Computed values

aminated monoclinic HfO2(001), with 3.8 bridging NH2 and 3.8 bridging OH per nm², recoil ejection of Hf(NH2) from the surface, kick along the outward normal to the group Hf(NH2) as a whole with ligands that it shared with its neighbours, which has 5 Hf-O and 1 N-Hf bonds to the surface and whose Hf lies 2.15 Å below the highest atom, 1.06 nm² cell at 0 K | r²SCAN+rVV10 on r²SCAN geometries (remark: not checked against measurements) | frozen-fragment dissociation energy for loss of neutral Hf(NH2) 20.84 eV